Compound; Case; Method; Remark; Result
amorphous SiO2 with 4.1 OH per nm²; "reaction O-[C5H13O2Si]* + HfCp2Me2 → O-Hf(C5H5)2Me* + [C5H13O2Si]Me (HfCp2Me2 = bis(cyclopentadienyl)dimethylhafnium) at a full inhibitor layer of trimethoxy(propyl)silane (bound by Si(nPr)(OMe)3 + H* → SiC5H13O2* + CH4O; 2.8 per nm²), less one molecule per cell,, 1.45 nm² cell"; ωB97M-V//r2SCAN+rVV10; "not checked against measurements; a higher saddle may lie on the way; from a constrained structure, not a true saddle; one patch of a glass that a learned potential made; the slab has a lower form"; "apparent activation energy relative to the separated reactants 1.35 eV; barrier height measured from the adsorbed state 2.24 eV"
4H-SiC(0001), with one H on each top Si atom; reaction Si-H* + MoOCl4 → Si-Cl* + MoHOCl3, 0.98 nm² cell; HSE06-D3(BJ)//r2SCAN+rVV10 with a ωB97M-V cluster correction; "r2SCAN+rVV10 missed its lab check on barriers; on the hexagonally stacked one of this polytype's two terraces"; apparent activation energy relative to the separated reactants 1.23 eV
bare NiSi(010), in the setting Pnma, whose b is the shortest axis; "reaction [C4H9S]* + HfCl4 → Cl* + [C4H9S]HfCl3 at a full inhibitor layer of butanethiol (bound by BuSH → C4H9S* + H*; 4.4 per nm²), less one molecule per cell,, 1.13 nm² cell"; rev-vdW-DF2//r2SCAN+rVV10; "not checked against measurements; from a constrained structure, not a true saddle; the reference layer relaxed to a lower form; the slab has a lower form"; "apparent activation energy relative to the separated reactants -0.61 eV; barrier height measured from the adsorbed state 0.54 eV"
amorphous phase of Al3O3N; reaction Al-O + H2O → Al-OH + H-O of one molecule with one Al-O bond, one site chosen for a low TS energy: bond length 1.74 Å, Al under attack bound to 3 O and 1 N, departing O bound to 3 Al at 117° and 126° from the bond; r2SCAN+rVV10; "barely checked against measurements; a learned potential made the glass; other bonds change too; probably about 0.2 eV too low, to judge by coupled cluster on molecules; the search is unsure in glasses with a metal; the attacked bond doesn't fully break"; E_TS (vs. free gas + empty glass) 0.25 eV
non-crystalline Al2O3 with 7.2 surface OH groups per square nanometer; "reaction O-[C4H12NSi]* + MoOCl4 → O-MoCl4(O[C4H12NSi])* at a full inhibitor layer of bis(dimethylamino)dimethylsilane (bound by SiMe2(NMe2)2 + H* → SiC4H12N* + C2H7N; 1.8 per nm²), 1.11 nm² supercell"; HSE06-D3(BJ)//r2SCAN+rVV10; "not checked against measurements; from a constrained structure, not a true saddle; one patch of a glass that a learned potential made; the slab has a lower form"; apparent activation energy relative to the separated reactants 0.92 eV
non-crystalline HfO2 with 6.7 surface OH groups per square nanometer; "reaction O-H* + Hf(MeCp)2Me2 → O-Hf(MeCp)Me2* + MeCpH (Hf(MeCp)2Me2 = dimethylbis(methylcyclopentadienyl)hafnium) at a full inhibitor layer of aniline (bound by aniline + OH* → C6H6N* + H2O; 4.2 per nm²), less one molecule per cell,, 1.19 nm² supercell"; ωB97M-V//r2SCAN+rVV10; "not checked against measurements; a surface atom is drawn up, over an unknown barrier; an unconfirmed saddle; one patch of a glass that a learned potential made"; "apparent activation energy relative to the separated reactants 2.19 eV; barrier height measured from the adsorbed state 3.17 eV; shift of the transition-state energy by the inhibitor, inhibited less uninhibited surface, each at its best site 2.10 eV"
Ru(0001) (clean surface); "reaction HfCp(NMe2)3 → C11H22HfN3* + H* (by C-H scission; HfCp(NMe2)3 = (cyclopentadienyl)tris(dimethylamido)hafnium) at a full inhibitor layer of N,N-dimethylaniline (bound by PhNMe2 → C8H10N* + ½ H2; 1.9 per nm²), 1.57 nm² supercell"; optB88-vdW//r2SCAN+rVV10; not checked against measurements; "apparent activation energy relative to the separated reactants 0.57 eV; barrier height measured from the adsorbed state 1.52 eV; shift of the transition-state energy by the inhibitor, inhibited less uninhibited surface, each at its best site 2.74 eV"
Co(0001) (clean surface); "reaction [C4H9S]* + HfCl4 → Cl* + [C4H9S]HfCl3 at a full inhibitor layer of butanethiol (bound by BuSH → C4H9S* + ½ H2; 6.1 per nm²), less one molecule per cell,, 1.47 nm² supercell"; optB88-vdW//r2SCAN+rVV10; "not checked against measurements; from a constrained structure, not a true saddle; the products lie above the transition state; the top may be a constrained point on the way into the layer"; apparent activation energy relative to the separated reactants 0.01 eV
hydroxylated monoclinic ZrO2(-111) with 4.5 bridging OH nm⁻²; "reaction O-[C5H13O2Si]* + MoO2Cl2 → O-MoOCl2(O[C5H13O2Si])* at a full inhibitor layer of trimethoxy(propyl)silane (bound by Si(nPr)(OMe)3 + H* → SiC5H13O2* + CH4O; 2.3 per nm²), 1.33 nm² supercell"; ωB97M-V//r2SCAN+rVV10; "not checked against measurements; from a constrained structure, not a true saddle; the true top may be higher"; "apparent activation energy relative to the separated reactants 0.30 eV; barrier height measured from the adsorbed state 0.72 eV"
hydrogenated silicon nitride glass (SiN:H, H atomic fraction 20%) represented by Si44N62H26; reaction Si-H + CH3OH → Si-OCH3 + H2 of one molecule with one Si-H bond, arithmetic mean across 3 typical bonds; r2SCAN+rVV10; "barely checked against measurements; the glass is a bond-switching model; probably about 0.2 eV too low, to judge by coupled cluster on molecules"; "E_TS (vs. free gas + empty glass) 1.92 eV; E_TS − E(lowest state of the molecule beside the bond) 2.10 eV"
clean (100) surface of TiN; "reaction MoCp2H2 → MoH2(C5H5)* + C5H5* (MoCp2H2 = bis(cyclopentadienyl)dihydridomolybdenum) at a full inhibitor layer of butanethiol (bound by BuSH → C4H9S* + ½ H2; 5.6 per nm²), less one molecule per cell,, 1.78 nm² supercell"; rev-vdW-DF2//r2SCAN+rVV10; "not checked against measurements; from a constrained structure, not a true saddle; the inhibitors move aside, over an unknown barrier; the reference layer relaxed to a lower form"; "apparent activation energy relative to the separated reactants 3.28 eV; barrier height measured from the adsorbed state 3.74 eV; shift of the transition-state energy by the inhibitor, inhibited less uninhibited surface, each at its best site 4.96 eV"
amorphous Si3N4 with 4.3 NH2 and 4.3 NH per nm²; "reaction [C2H3O2]* + Ti(NMe2)4 → NMe2* + [C2H3O2]Ti(NMe2)3 (Ti(NMe2)4 = tetrakis(dimethylamido)titanium) at a full inhibitor layer of acetic acid (bound by AcOH + NH2* → C2H3O2* + NH3; 4.3 per nm²), 1.16 nm² cell"; ωB97M-V//r2SCAN+rVV10; "not checked against measurements; its edge-sharing tetrahedra may be unusually reactive; one patch of a glass that a learned potential made; the slab has a lower form"; "apparent activation energy relative to the separated reactants 1.80 eV; barrier height measured from the adsorbed state 2.79 eV; energy of the adsorbed products relative to the separated reactants 0.36 eV; energy of the separated products relative to the separated reactants -0.38 eV"
bare Cu(111); "reaction HfCp(NMe2)3 → Hf(C5H5)(NMe2)2* + NMe2* (HfCp(NMe2)3 = (cyclopentadienyl)tris(dimethylamido)hafnium) at a full inhibitor layer of 1-octanethiol (bound by OctSH → C8H17S* + ½ H2; 6.1 per nm²), less one molecule per cell,, 1.48 nm² cell"; rev-vdW-DF2//r2SCAN+rVV10; "not checked against measurements; a lower path may exist; a surface atom is drawn up, over an unknown barrier; an inhibitor lifts off the surface, over an unknown barrier; from a constrained structure, not a true saddle; includes a rearrangement of the surface; the inhibitors move aside, over an unknown barrier"; "apparent activation energy relative to the separated reactants 6.66 eV; barrier height measured from the adsorbed state 7.17 eV; shift of the transition-state energy by the inhibitor, inhibited less uninhibited surface, each at its best site 6.85 eV"
organosilica glass (SiCOH) with Si:CH3 = 3:2 (model composition Si27C18O45H54); reaction Si-O + H2S → Si-SH + H-O of one molecule with one Si-O bond, arithmetic mean across 3 typical bonds; r2SCAN on r2SCAN+rVV10 geometries; "barely checked against measurements; the glass is a bond-switching model; probably about 0.2 eV too low, to judge by coupled cluster on molecules"; "E_TS (vs. free gas + empty glass) 2.20 eV; E_TS − E(lowest state of the molecule beside the bond) 2.18 eV"
W(110) (clean surface); "reaction Hf(OtBu)4 → C16H35HfO4* + H* (by C-H scission; Hf(OtBu)4 = tetrakis(tert-butoxo)hafnium) at a full inhibitor layer of butylphosphonic acid (bound by BuPO3H2 → PC4H10O3* + ½ H2; 5.4 per nm²), less one molecule per cell,, 1.48 nm² supercell"; rev-vdW-DF2//r2SCAN+rVV10; "not checked against measurements; from a constrained structure, not a true saddle; the reference layer relaxed to a lower form"; "apparent activation energy relative to the separated reactants 4.43 eV; barrier height measured from the adsorbed state 5.12 eV; shift of the transition-state energy by the inhibitor, inhibited less uninhibited surface, each at its best site 6.66 eV"
non-crystalline TiO2 with 4.1 surface OH groups per square nanometer; "reaction [C2H3O2]* + MoCl5 → Cl* + [C2H3O2]MoCl4* at a full inhibitor layer of acetic acid (bound by AcOH + OH* → C2H3O2* + H2O; 4.1 per nm²), less one molecule per cell,, 1.46 nm² supercell"; rev-vdW-DF2//r2SCAN+rVV10; "not checked against measurements; an unconfirmed saddle; one patch of a glass that a learned potential made; other bonds change too"; "apparent activation energy relative to the separated reactants -0.04 eV; barrier height measured from the adsorbed state 0.99 eV"
clean Mo(110) slab; etch step CH3F(g) → CH3 (on 3 Mo) + F (on 3 Mo) (CH3F breaking its C-F bond), 1.12 nm² surface cell; RPBE//r2SCAN+rVV10; not checked against measurements; "E_TS relative to the separated reactants 1.11 eV; backward reaction barrier 2.87 eV"
fluorosilicate glass (SiOF) with 7% F (modelled as Si36F8O68); reaction Si-F + HCl → Si-Cl + HF of one molecule with one Si-F bond, at one 1.58 Å bond picked as typical, with the attacked Si bonded to F at 1.58, O at 1.60, O at 1.60 and O at 1.63 Å, and the leaving F to 1 Si; r2SCAN+rVV10; "barely checked against measurements; the glass is a bond-switching model; probably about 0.2 eV too low, to judge by coupled cluster on molecules"; "E_TS (vs. free gas + empty glass) 1.55 eV; E_TS − E(lowest state of the molecule beside the bond) 1.82 eV"
Si(100) (2×1) reconstructed surface with every dimer atom capped by one H; reaction Si-H* + MoO2Cl2 → Si-MoO2Cl* + HCl (with one of its O inserted into a bond of the surface), 1.18 nm² supercell; HSE06-D3(BJ)//r2SCAN+rVV10; "r2SCAN+rVV10 missed its lab check on barriers; a spin crossing wasn't calculated; a structure isn't fully relaxed; other bonds change too; the saddle may be that of another motion"; "apparent activation energy relative to the separated reactants 0.43 eV; largest barrier from a minimum on the path itself 1.03 eV"
phosphorus-doped oxide (PSG) with 1 P per 8 Si (Si32P4O74 cell); reaction P-O + H2 → P-H + H-O of one molecule with one P-O bond, single representative site, bond length 1.57 Å, bond angle 153° at the leaving O, nearest neighbors 4 O for the attacked P and 1 P and 1 Si for the leaving O; r2SCAN+rVV10; "barely checked against measurements; the glass is a bond-switching model; probably about 0.2 eV too low, to judge by coupled cluster on molecules; the highest of 2 saddles; the H passes by way of another atom; a higher saddle may lie on the way"; "E_TS (vs. free gas + empty glass) 2.33 eV; E_TS − E(lowest state of the molecule beside the bond) 2.47 eV"
organosilicate glass (SiCOH) with CH2 as a quarter of its bridges (modelled as Si32C16O48H32); reaction Si-O + H2 → Si-H + H-O of one molecule with one Si-O bond, at one 1.62 Å bond picked as typical, with the attacked Si bonded to 3 O and 1 C, and the leaving O to 2 Si at an angle of 138° to the bond; r2SCAN on r2SCAN+rVV10 geometries; "barely checked against measurements; the glass is a bond-switching model; probably about 0.2 eV too low, to judge by coupled cluster on molecules"; "E_TS (vs. free gas + empty glass) 2.99 eV; E_TS − E(lowest state of the molecule beside the bond) 2.92 eV"
H-free a-SiO_xC_y with 9 at.% C (cell composition Si42C10O64); reaction Si-O + H2 → Si-H + H-O of one molecule with one Si-O bond, site selected as typical, Si–O distance 1.61 Å, first shell of 4 O for the attacked Si and 2 Si for the leaving O, Si–O–Si = 121°; PBE0-D3(BJ) on r2SCAN+rVV10 geometries; "barely checked against measurements; the glass is a bond-switching model; probably about 0.2 eV too low, to judge by coupled cluster on molecules; the attacked bond doesn't fully break"; "E_TS (vs. free gas + empty glass) 2.14 eV; E_TS − E(lowest state of the molecule beside the bond) 2.30 eV"
hydrogenated amorphous silicon carbide (SiC:H) with 42% H (modelled as Si40C44H60); reaction Si-C + HF → Si-F + H-C of one molecule with one Si-C bond, mean over 3 typical bonds; r2SCAN on r2SCAN+rVV10 geometries; "barely checked against measurements; the glass is a bond-switching model; probably about 0.2 eV too low, to judge by coupled cluster on molecules; at some sites a higher saddle may lie on the way"; "E_TS (vs. free gas + empty glass) 2.07 eV; E_TS − E(lowest state of the molecule beside the bond) 1.94 eV"
amorphous phase of Nb2O5; reaction Nb-O + H2O → Nb-OH + H-O of one molecule with one Nb-O bond, arithmetic mean across 3 typical bonds; rev-vdW-DF2 on r2SCAN+rVV10 geometries; "barely checked against measurements; a learned potential made the glass; probably about 0.2 eV too low, to judge by coupled cluster on molecules; the search is unsure in glasses with a metal; at some sites the attacked bond doesn't fully break"; E_TS (vs. free gas + empty glass) 0.61 eV